Simulation summary

- triclinic Ti2ON2 (P1, triclinic): r2SCAN elastic stiffness C24 0.0 GPa, elastic stiffness C25 -0.7 GPa, elastic stiffness C26 -2.3 GPa, elastic stiffness C34 -3.5 GPa, elastic stiffness C35 0.3 GPa, elastic stiffness C36 0.7 GPa
- Ti3Zn4Al2 (C2/m): r2SCAN elastic stiffness C46 4.5 GPa